First-principles data

[GGA-PBEsol] HfTaNb2Si8 [Imm2]: formation energy from the elements = -0.49 eV per atom
[SCAN] PtCrO₂ [#12]: D(E) averaged from about 0.4 eV below to about 0.4 eV above E_F = 0.133 states/eV per atom, maximum local spin moment = 2.788 μB